Computed values

When LiYCu2P2 (P-3m1) (relaxed using the r2SCAN functional) is calculated with LAK + Boltzmann transport with a constant mean free path (remark: not checked against measurements), the orbital MR (B ⊥ I, Bλ = 100 T nm, three-axis average) is 2.2 %, the orbital MR (B ⊥ I, Bλ = 1000 T nm, three-axis average) is 120 %, the longitudinal orbital MR (three-axis average, field × mean free path = 100 T nm) is 0.81 % and the longitudinal orbital MR (three-axis average, field × mean free path = 1000 T nm) is 25 %.
When Ca4Rh3H12 (Im-3m) (r2SCAN structure) is calculated with PBEsol + Boltzmann transport with a constant mean free path (remark: not checked against measurements), the orbital MR (B ⊥ I, Bλ = 100 T nm, three-axis average) is 1.4 %, the orbital MR (B ⊥ I, Bλ = 1000 T nm, three-axis average) is 30 %, the longitudinal orbital MR (three-axis average, field × mean free path = 100 T nm) is 0.12 % and the longitudinal orbital MR (three-axis average, field × mean free path = 1000 T nm) is 0.96 %.
When La3TiSb5 (P63/mcm) (relaxed using the r2SCAN functional) is calculated with PBEsol + Boltzmann transport with a constant mean free path (remark: not checked against measurements; without dispersion, so weakly bound layers or chains may lie too far apart), the orbital MR (B ⊥ I, Bλ = 100 T nm, three-axis average) is 3.4 %, the orbital MR (B ⊥ I, Bλ = 1000 T nm, three-axis average) is 57 %, the longitudinal orbital MR (three-axis average, field × mean free path = 100 T nm) is 2.3 % and the longitudinal orbital MR (three-axis average, field × mean free path = 1000 T nm) is 32 %.
We ran LAK + Boltzmann transport with a constant mean free path on D019 Ni3Sn (relaxed using the r2SCAN functional) (remark: not checked against measurements) and found that its orbital MR (B ⊥ I, Bλ = 100 T nm, three-axis average) is 1.2 %, its orbital MR (B ⊥ I, Bλ = 1000 T nm, three-axis average) is 32 %, its longitudinal orbital MR (three-axis average, field × mean free path = 100 T nm) is 0.61 % and its longitudinal orbital MR (three-axis average, field × mean free path = 1000 T nm) is 14 %.
When Ir5Sn7 (I4mm) (r2SCAN structure) is calculated with PBEsol + Boltzmann transport with a constant mean free path (remark: not checked against measurements), the orbital MR (B ⊥ I, Bλ = 100 T nm, three-axis average) is 2.1 %, the orbital MR (B ⊥ I, Bλ = 1000 T nm, three-axis average) is 37 %, the longitudinal orbital MR (three-axis average, field × mean free path = 100 T nm) is 1.1 % and the longitudinal orbital MR (three-axis average, field × mean free path = 1000 T nm) is 21 %.
We ran PBEsol + Boltzmann transport with a constant mean free path on AlB2-type vanadium diboride (relaxed using the r2SCAN functional) (remark: not checked against measurements) and found that its orbital MR (B ⊥ I, Bλ = 100 T nm, three-axis average) is 0.36 %, its orbital MR (B ⊥ I, Bλ = 1000 T nm, three-axis average) is 16 %, its longitudinal orbital MR (three-axis average, field × mean free path = 100 T nm) is 0.17 % and its longitudinal orbital MR (three-axis average, field × mean free path = 1000 T nm) is 8.8 %.
When ScCuSi (Pnma) (r2SCAN cell and atomic positions, with c > a > b) is calculated with r2SCAN + Boltzmann transport with a constant mean free path (remark: not checked against measurements), the orbital MR (B ⊥ I, Bλ = 100 T nm, three-axis average) is 2.6 %, the orbital MR (B ⊥ I, Bλ = 1000 T nm, three-axis average) is 59 %, the longitudinal orbital MR (three-axis average, field × mean free path = 100 T nm) is 0.76 % and the longitudinal orbital MR (three-axis average, field × mean free path = 1000 T nm) is 10 %.
When Pd5InAs (P4/mmm) (relaxed using the r2SCAN functional) is calculated with HSE06 + Boltzmann transport with a constant mean free path (remark: not checked against measurements), the orbital MR (B ⊥ I, Bλ = 100 T nm, three-axis average) is 1.3 %, the orbital MR (B ⊥ I, Bλ = 1000 T nm, three-axis average) is 40 %, the longitudinal orbital MR (three-axis average, field × mean free path = 100 T nm) is 0.29 % and the longitudinal orbital MR (three-axis average, field × mean free path = 1000 T nm) is 10 %.
We ran LAK + Boltzmann transport with a constant mean free path on hafnium diantimonide (P4/nmm) (relaxed using the r2SCAN functional) (remark: not checked against measurements) and found that its orbital MR (B ⊥ I, Bλ = 100 T nm, three-axis average) is 1.8 %, its orbital MR (B ⊥ I, Bλ = 1000 T nm, three-axis average) is 58 %, its longitudinal orbital MR (three-axis average, field × mean free path = 100 T nm) is 0.62 % and its longitudinal orbital MR (three-axis average, field × mean free path = 1000 T nm) is 8.8 %.
We ran r2SCAN + Boltzmann transport with a constant mean free path on L12 YIn3 (relaxed using the r2SCAN functional) (remark: not checked against measurements) and found that its orbital MR (B ⊥ I, Bλ = 100 T nm, three-axis average) is 1.6 %, its orbital MR (B ⊥ I, Bλ = 1000 T nm, three-axis average) is 37 %, its longitudinal orbital MR (three-axis average, field × mean free path = 100 T nm) is 1.2 % and its longitudinal orbital MR (three-axis average, field × mean free path = 1000 T nm) is 22 %.
We ran LAK + Boltzmann transport with a constant mean free path on nickeline (nickel arsenide) (relaxed using the r2SCAN functional) (remark: not checked against measurements; the lattice has imaginary phonons at 295 K in one or more functionals) and found that its orbital MR (B ⊥ I, Bλ = 100 T nm, three-axis average) is 0.75 %, its orbital MR (B ⊥ I, Bλ = 1000 T nm, three-axis average) is 24 %, its longitudinal orbital MR (three-axis average, field × mean free path = 100 T nm) is 0.47 % and its longitudinal orbital MR (three-axis average, field × mean free path = 1000 T nm) is 9.6 %.
When Ti3Rh5 (Pbam) (r²SCAN geometry, c < a < b setting) is calculated with r2SCAN + Boltzmann transport with a constant mean free path (remark: not checked against measurements), the orbital MR (B ⊥ I, Bλ = 100 T nm, three-axis average) is 2.1 %, the orbital MR (B ⊥ I, Bλ = 1000 T nm, three-axis average) is 42 %, the longitudinal orbital MR (three-axis average, field × mean free path = 100 T nm) is 0.83 % and the longitudinal orbital MR (three-axis average, field × mean free path = 1000 T nm) is 16 %.
We ran LAK + Boltzmann transport with a constant mean free path on BaPb (Cmcm) (r²SCAN geometry, c < a < b setting) (remark: not checked against measurements) and found that its orbital MR (B ⊥ I, Bλ = 100 T nm, three-axis average) is 1.5 %, its orbital MR (B ⊥ I, Bλ = 1000 T nm, three-axis average) is 91 %, its longitudinal orbital MR (three-axis average, field × mean free path = 100 T nm) is 0.37 % and its longitudinal orbital MR (three-axis average, field × mean free path = 1000 T nm) is 8.2 %.
When BaAu5 (P6/mmm) (relaxed using the r2SCAN functional) is calculated with r2SCAN + Boltzmann transport with a constant mean free path (remark: not checked against measurements), the orbital MR (B ⊥ I, Bλ = 100 T nm, three-axis average) is 3.3 %, the orbital MR (B ⊥ I, Bλ = 1000 T nm, three-axis average) is 67 %, the longitudinal orbital MR (three-axis average, field × mean free path = 100 T nm) is 1.7 % and the longitudinal orbital MR (three-axis average, field × mean free path = 1000 T nm) is 27 %.
When Pt3Ge (I4/mcm) (relaxed using the r2SCAN functional) is calculated with PBEsol + Boltzmann transport with a constant mean free path (remark: not checked against measurements; the lattice has imaginary phonons at 295 K in one or more functionals), the orbital MR (B ⊥ I, Bλ = 100 T nm, three-axis average) is 3.9 %, the orbital MR (B ⊥ I, Bλ = 1000 T nm, three-axis average) is 150 %, the longitudinal orbital MR (three-axis average, field × mean free path = 100 T nm) is 1.0 % and the longitudinal orbital MR (three-axis average, field × mean free path = 1000 T nm) is 12 %.
We ran PBEsol + Boltzmann transport with a constant mean free path on L21 Ni2TaAl (relaxed using the r2SCAN functional) (remark: not checked against measurements; the lattice has imaginary phonons at 295 K in one or more functionals) and found that its orbital MR (B ⊥ I, Bλ = 100 T nm, three-axis average) is 0.61 %, its orbital MR (B ⊥ I, Bλ = 1000 T nm, three-axis average) is 35 %, its longitudinal orbital MR (three-axis average, field × mean free path = 100 T nm) is 0.25 % and its longitudinal orbital MR (three-axis average, field × mean free path = 1000 T nm) is 5.0 %.
We ran r2SCAN + Boltzmann transport with a constant mean free path on Lu5Pt3 (P63/mcm) (relaxed using the r2SCAN functional) (remark: not checked against measurements) and found that its orbital MR (B ⊥ I, Bλ = 100 T nm, three-axis average) is 2.6 %, its orbital MR (B ⊥ I, Bλ = 1000 T nm, three-axis average) is 67 %, its longitudinal orbital MR (three-axis average, field × mean free path = 100 T nm) is 1.2 % and its longitudinal orbital MR (three-axis average, field × mean free path = 1000 T nm) is 27 %.
When HfOs2 Laves phase (relaxed using the r2SCAN functional) is calculated with r2SCAN + Boltzmann transport with a constant mean free path (remark: not checked against measurements), the orbital MR (B ⊥ I, Bλ = 100 T nm, three-axis average) is 2.6 %, the orbital MR (B ⊥ I, Bλ = 1000 T nm, three-axis average) is 72 %, the longitudinal orbital MR (three-axis average, field × mean free path = 100 T nm) is 1.2 % and the longitudinal orbital MR (three-axis average, field × mean free path = 1000 T nm) is 25 %.
When YNiAl4 (Cmcm) (r2SCAN structure, axes a < c < b) is calculated with HSE06 + Boltzmann transport with a constant mean free path (remark: not checked against measurements), the orbital MR (B ⊥ I, Bλ = 100 T nm, three-axis average) is 2.0 %, the orbital MR (B ⊥ I, Bλ = 1000 T nm, three-axis average) is 48 %, the longitudinal orbital MR (three-axis average, field × mean free path = 100 T nm) is 1.2 % and the longitudinal orbital MR (three-axis average, field × mean free path = 1000 T nm) is 21 %.
We ran HSE06 + Boltzmann transport with a constant mean free path on HfIrSn (P-62m) (relaxed using the r2SCAN functional) (remark: not checked against measurements) and found that its orbital MR (B ⊥ I, Bλ = 100 T nm, three-axis average) is 0.75 %, its orbital MR (B ⊥ I, Bλ = 1000 T nm, three-axis average) is 35 %, its longitudinal orbital MR (three-axis average, field × mean free path = 100 T nm) is 0.32 % and its longitudinal orbital MR (three-axis average, field × mean free path = 1000 T nm) is 7.9 %.
When NbBe3 (R-3m) (relaxed using the r2SCAN functional) is calculated with r2SCAN + SOC + Boltzmann transport with a constant mean free path (remark: not checked against measurements), the orbital MR (B ⊥ I, Bλ = 100 T nm, three-axis average) is 1.8 %, the orbital MR (B ⊥ I, Bλ = 1000 T nm, three-axis average) is 59 %, the longitudinal orbital MR (three-axis average, field × mean free path = 100 T nm) is 1.0 % and the longitudinal orbital MR (three-axis average, field × mean free path = 1000 T nm) is 27 %.
When rocksalt scandium monosulfide (relaxed using the r2SCAN functional) is calculated with LAK + Boltzmann transport with a constant mean free path (remark: not checked against measurements), the orbital MR (B ⊥ I, Bλ = 100 T nm, three-axis average) is 0.77 %, the orbital MR (B ⊥ I, Bλ = 1000 T nm, three-axis average) is 11 %, the longitudinal orbital MR (three-axis average, field × mean free path = 100 T nm) is 0.51 % and the longitudinal orbital MR (three-axis average, field × mean free path = 1000 T nm) is 4.0 %.
When Pt5AgP (P4/mmm) (relaxed using the r2SCAN functional) is calculated with r2SCAN + SOC + Boltzmann transport with a constant mean free path (remark: not checked against measurements; the lattice has imaginary phonons at 295 K in one or more functionals), the orbital MR (B ⊥ I, Bλ = 100 T nm, three-axis average) is 1.4 %, the orbital MR (B ⊥ I, Bλ = 1000 T nm, three-axis average) is 47 %, the longitudinal orbital MR (three-axis average, field × mean free path = 100 T nm) is 0.55 % and the longitudinal orbital MR (three-axis average, field × mean free path = 1000 T nm) is 16 %.
We ran PBEsol + Boltzmann transport with a constant mean free path on nickelphosphide (trinickel phosphide) (relaxed using the r2SCAN functional) (remark: not checked against measurements) and found that its orbital MR (B ⊥ I, Bλ = 100 T nm, three-axis average) is 2.2 %, its orbital MR (B ⊥ I, Bλ = 1000 T nm, three-axis average) is 58 %, its longitudinal orbital MR (three-axis average, field × mean free path = 100 T nm) is 0.94 % and its longitudinal orbital MR (three-axis average, field × mean free path = 1000 T nm) is 23 %.